Formula  Symmetry  Functional  Calculated band gap E_g [eV]
KBa₂F₆  Immm, no. 71  HSE06  0.00